Simulation summary

formula, symmetry, method, result
CaCo3B2, P6/mmm, r2SCAN meta-GGA, Ca 3d projected DOS at the Fermi level (states/eV per Ca atom) 0.13; Co 3d projected DOS at the Fermi level (states/eV per Co atom) 0.36; B 2p projected DOS at the Fermi level (states/eV per B atom) 0.12
YScIn, #194, r2SCAN meta-GGA, Y 4d projected DOS at the Fermi level (states/eV per Y atom) 1.10; Sc 3d projected DOS at the Fermi level (states/eV per Sc atom) 1.33; In 5s projected DOS at the Fermi level (states/eV per In atom) 0.007; In 5p projected DOS at the Fermi level (states/eV per In atom) 0.20
SrAgAs, #11, r2SCAN meta-GGA, Sr 4d projected DOS at the Fermi level (states/eV per Sr atom) 0.00; Ag 4d projected DOS at the Fermi level (states/eV per Ag atom) 0.001; As 4s projected DOS at the Fermi level (states/eV per As atom) 0.00; As 4p projected DOS at the Fermi level (states/eV per As atom) 0.003
TiIr₂Be, #225, r2SCAN meta-GGA, Ti 3d projected DOS at the Fermi level (states/eV per Ti atom) 0.005; Ir 5d projected DOS at the Fermi level (states/eV per Ir atom) 0.031
Zr₃Co₃Ge₃H₂, #189, r2SCAN meta-GGA, Zr 4d projected DOS at the Fermi level (states/eV per Zr atom) 0.44; Co 3d projected DOS at the Fermi level (states/eV per Co atom) 0.85; Ge 4s projected DOS at the Fermi level (states/eV per Ge atom) 0.019; Ge 4p projected DOS at the Fermi level (states/eV per Ge atom) 0.15; H 1s projected DOS at the Fermi level (states/eV per H atom) 0.049
KCeInSe₃, #11, r2SCAN+rVV10, Ce 5d projected DOS at the Fermi level (states/eV per Ce atom) 0.025; Ce 4f projected DOS at the Fermi level (states/eV per Ce atom) 4.40; In 5s projected DOS at the Fermi level (states/eV per In atom) 0.095; In 5p projected DOS at the Fermi level (states/eV per In atom) 0.067; Se 4p projected DOS at the Fermi level (states/eV per Se atom) 0.038
RuRh₂Pt, #119, r2SCAN meta-GGA, Ru 4d projected DOS at the Fermi level (states/eV per Ru atom) 1.17; Rh 4d projected DOS at the Fermi level (states/eV per Rh atom) 1.22; Pt 5d projected DOS at the Fermi level (states/eV per Pt atom) 0.76
VCr₃, #71, r2SCAN meta-GGA, V 3d projected DOS at the Fermi level (states/eV per V atom) 0.99; Cr 3d projected DOS at the Fermi level (states/eV per Cr atom) 0.36
Fe4RhPt, F-43m, r2SCAN meta-GGA, Fe 3d projected DOS at the Fermi level (states/eV per Fe atom) 0.44; Rh 4d projected DOS at the Fermi level (states/eV per Rh atom) 0.45; Pt 5d projected DOS at the Fermi level (states/eV per Pt atom) 0.22
TiTa, #11, r2SCAN meta-GGA, Ti 3d projected DOS at the Fermi level (states/eV per Ti atom) 1.10; Ta 5d projected DOS at the Fermi level (states/eV per Ta atom) 0.87
RaAgAmSe₃, #63, r2SCAN+rVV10, Ag 4d projected DOS at the Fermi level (states/eV per Ag atom) 0.073; Ra 6d projected DOS at the Fermi level (states/eV per Ra atom) 0.071; Am 6d projected DOS at the Fermi level (states/eV per Am atom) 0.056; Am 5f projected DOS at the Fermi level (states/eV per Am atom) 2.08; Se 4p projected DOS at the Fermi level (states/eV per Se atom) 0.28
Ca₂CoRu₃Si₄, #115, r2SCAN meta-GGA, Ca 3d projected DOS at the Fermi level (states/eV per Ca atom) 0.41; Co 3d projected DOS at the Fermi level (states/eV per Co atom) 0.59; Ru 4d projected DOS at the Fermi level (states/eV per Ru atom) 0.69; Si 3p projected DOS at the Fermi level (states/eV per Si atom) 0.24
Ba2Pd2Zn, Immm, r2SCAN meta-GGA, Ba 5d projected DOS at the Fermi level (states/eV per Ba atom) 0.93; Pd 4d projected DOS at the Fermi level (states/eV per Pd atom) 0.19; Zn 3d projected DOS at the Fermi level (states/eV per Zn atom) 0.008
La2ScNi3Ge4, P-4m2, r2SCAN meta-GGA, La 5d projected DOS at the Fermi level (states/eV per La atom) 0.39; La 4f projected DOS at the Fermi level (states/eV per La atom) 0.079; Sc 3d projected DOS at the Fermi level (states/eV per Sc atom) 0.64; Ni 3d projected DOS at the Fermi level (states/eV per Ni atom) 0.60; Ge 4s projected DOS at the Fermi level (states/eV per Ge atom) 0.038; Ge 4p projected DOS at the Fermi level (states/eV per Ge atom) 0.31
BaSr₅Ag₆, #65, r2SCAN meta-GGA, Ba 5d projected DOS at the Fermi level (states/eV per Ba atom) 1.39; Sr 4d projected DOS at the Fermi level (states/eV per Sr atom) 1.03; Ag 4d projected DOS at the Fermi level (states/eV per Ag atom) 0.035
Co₂AuSi₄, #166, r2SCAN meta-GGA, Co 3d projected DOS at the Fermi level (states/eV per Co atom) 0.52; Au 5d projected DOS at the Fermi level (states/eV per Au atom) 0.095; Si 3p projected DOS at the Fermi level (states/eV per Si atom) 0.27
La₂RhGa₅, #63, r2SCAN meta-GGA, La 5d projected DOS at the Fermi level (states/eV per La atom) 0.38; La 4f projected DOS at the Fermi level (states/eV per La atom) 0.084; Rh 4d projected DOS at the Fermi level (states/eV per Rh atom) 0.35; Ga 4s projected DOS at the Fermi level (states/eV per Ga atom) 0.038; Ga 4p projected DOS at the Fermi level (states/eV per Ga atom) 0.20
YRh₂Si, #194, r2SCAN meta-GGA, Y 4d projected DOS at the Fermi level (states/eV per Y atom) 0.29; Rh 4d projected DOS at the Fermi level (states/eV per Rh atom) 0.28; Si 3p projected DOS at the Fermi level (states/eV per Si atom) 0.30
CmPN₃, #4, r2SCAN meta-GGA, Fermi-level density of states projected onto Cm 6d orbitals (eV⁻¹ per Cm atom) 0.054; Fermi-level density of states projected onto Cm 5f orbitals (eV⁻¹ per Cm atom) 0.18; P 3p projected DOS at the Fermi level (states/eV per P atom) 0.012; N 2p projected DOS at the Fermi level (states/eV per N atom) 0.21
Ag₇ScF₁₂, #148, r2SCAN meta-GGA, Ag 4d projected DOS at the Fermi level (states/eV per Ag atom) 0.50; Sc 3d projected DOS at the Fermi level (states/eV per Sc atom) 0.013; F 2p projected DOS at the Fermi level (states/eV per F atom) 0.12
MgTi2Pt2CuZn2, P-4m2, r2SCAN meta-GGA, Ti 3d projected DOS at the Fermi level (states/eV per Ti atom) 1.48; Pt 5d projected DOS at the Fermi level (states/eV per Pt atom) 0.14; Cu 3d projected DOS at the Fermi level (states/eV per Cu atom) 0.28; Zn 3d projected DOS at the Fermi level (states/eV per Zn atom) 0.009
CaAu2Ge, Cmcm, r2SCAN meta-GGA, Ca 3d projected DOS at the Fermi level (states/eV per Ca atom) 0.29; Au 5d projected DOS at the Fermi level (states/eV per Au atom) 0.090; Ge 4s projected DOS at the Fermi level (states/eV per Ge atom) 0.039; Ge 4p projected DOS at the Fermi level (states/eV per Ge atom) 0.47
CaSc₃S₄, #65, r2SCAN meta-GGA, Ca 3d projected DOS at the Fermi level (states/eV per Ca atom) 0.25; Sc 3d projected DOS at the Fermi level (states/eV per Sc atom) 1.03; S 3p projected DOS at the Fermi level (states/eV per S atom) 0.058
SrNi4Au8, I4/mmm, r2SCAN meta-GGA, Sr 4d projected DOS at the Fermi level (states/eV per Sr atom) 0.20; Ni 3d projected DOS at the Fermi level (states/eV per Ni atom) 1.08; Au 5d projected DOS at the Fermi level (states/eV per Au atom) 0.10
Pd₆SnTe₂, #107, r2SCAN meta-GGA, Pd 4d projected DOS at the Fermi level (states/eV per Pd atom) 0.30; Sn 5s projected DOS at the Fermi level (states/eV per Sn atom) 0.028; Sn 5p projected DOS at the Fermi level (states/eV per Sn atom) 0.33; Te 5s projected DOS at the Fermi level (states/eV per Te atom) 0.022; Te 5p projected DOS at the Fermi level (states/eV per Te atom) 0.58
Y₅NbRu₆, #71, r2SCAN meta-GGA, Y 4d projected DOS at the Fermi level (states/eV per Y atom) 0.33; Nb 4d projected DOS at the Fermi level (states/eV per Nb atom) 0.52; Ru 4d projected DOS at the Fermi level (states/eV per Ru atom) 0.43
MnCo₃, #123, r2SCAN meta-GGA, Mn 3d projected DOS at the Fermi level (states/eV per Mn atom) 0.29; Co 3d projected DOS at the Fermi level (states/eV per Co atom) 0.71
Rh2IrZn, P4/mmm, r2SCAN meta-GGA, Rh 4d projected DOS at the Fermi level (states/eV per Rh atom) 0.95; Ir 5d projected DOS at the Fermi level (states/eV per Ir atom) 1.28; Zn 3d projected DOS at the Fermi level (states/eV per Zn atom) 0.023
V₄GaC₂As, #187, r2SCAN meta-GGA, V 3d projected DOS at the Fermi level (states/eV per V atom) 0.90; Ga 4s projected DOS at the Fermi level (states/eV per Ga atom) 0.027; Ga 4p projected DOS at the Fermi level (states/eV per Ga atom) 0.14; C 2p projected DOS at the Fermi level (states/eV per C atom) 0.066; As 4s projected DOS at the Fermi level (states/eV per As atom) 0.048; As 4p projected DOS at the Fermi level (states/eV per As atom) 0.097
SrCaRhSi, #160, r2SCAN+rVV10, Sr 4d projected DOS at the Fermi level (states/eV per Sr atom) 0.65; Ca 3d projected DOS at the Fermi level (states/eV per Ca atom) 0.43; Rh 4d projected DOS at the Fermi level (states/eV per Rh atom) 0.65; Si 3p projected DOS at the Fermi level (states/eV per Si atom) 0.95
Ba₃Au₂Al₉, #71, r2SCAN meta-GGA, Ba 5d projected DOS at the Fermi level (states/eV per Ba atom) 0.41; Au 5d projected DOS at the Fermi level (states/eV per Au atom) 0.054; Al 3p projected DOS at the Fermi level (states/eV per Al atom) 0.19
MnRhIr4, C2/m, r2SCAN meta-GGA, Mn 3d projected DOS at the Fermi level (states/eV per Mn atom) 0.50; Rh 4d projected DOS at the Fermi level (states/eV per Rh atom) 0.68; Ir 5d projected DOS at the Fermi level (states/eV per Ir atom) 0.93